DFT results

Task: estimate the r2SCAN+rVV10 result for a film of P2_1/m Nb2Se3 (10-1) on P-3m1 La2O3 (0001) (remark: this method failed a lab check: work of separation).
Answer: interface separation energy 0.79 J/m²

Q: What does r2SCAN+rVV10 give for a film of I4/mmm TiAl3 (101) on I-42m Zr3GeO8 (101) (remark: this method failed a lab check: work of separation)?
A: The interface separation energy is 2.20 J/m².

Task: estimate the r2SCAN+rVV10 result for Cmcm SnSe(010) on Fm-3m CrN(100).
Answer: interface separation energy 1.11 J/m², d_min (film–substrate) 2.78 Å and interfacial dipole shift -0.11 eV

Task: estimate the r2SCAN+rVV10 result for a film of P2_1/m Ir4Si5 (100) on Fm-3m InTe (110).
Answer: interface separation energy 1.29 J/m², d_min (film–substrate) 2.57 Å and ΔΦ (film relative to the substrate) 0.29 eV

Q: What does r2SCAN+rVV10 give for R-3m Ti5Al2C3(0001) on R-3m Bi2Se3(0001) (remark: this method failed a lab check: work of separation)?
A: The interface separation energy is 3.13 J/m².

Task: estimate the r2SCAN+rVV10 result for a film of P6_3/mmc CrSb (0001) on P2_12_12_1 BaSiO3 (001).
Answer: d_min (film–substrate) 2.07 Å and interfacial dipole shift 2.42 eV

Task: estimate the HSE06 with spin–orbit coupling result for an AlN/Al0.875Ga0.125N heterostructure, coherently strained to (10−10)-oriented AlN (remark: this method failed a lab check: barrier for holes).
Answer: barrier height for holes going from the first layer to the second layer -0.103 eV

Q: What does r2SCAN+rVV10 with HSE06 band edges give for a Fddd TiGe2 (010) contact to P-3m1 MgAl2C2 (0001) (remark: this method failed a lab check: a barrier's change between two metals on one substrate)?
A: The electron Schottky barrier is 1.72 eV and the hole Schottky barrier is 0.81 eV.

Q: What does r2SCAN+rVV10 give for the Pd (111)–LaAlO3 (11−20) (rhombohedral perovskite structure) interface?
A: The interfacial separation is 1.90 Å.

Task: estimate the r2SCAN+rVV10 result for a film of P-6m2 NbN (10-10) on Fm-3m HfO2 (111).
Answer: d_min (film–substrate) 1.98 Å and interfacial dipole shift 0.05 eV

Q: What does r2SCAN+rVV10 with HSE06 band edges give for the I-42m NiSi3P4 (101)/Pnna BiTaO4 (010) interface?
A: The barrier height for holes going from the film to the substrate is 2.55 eV and the barrier height for electrons going from the substrate to the film is -0.75 eV.

Q: What does r2SCAN+rVV10 with HSE06 band edges give for a Pm-3m TiIr3 (110) contact to F-43m BAs (110) (remark: this method failed a lab check: a barrier's change between two metals on one substrate)?
A: The electron Schottky barrier is 1.45 eV and the hole Schottky barrier is 0.30 eV.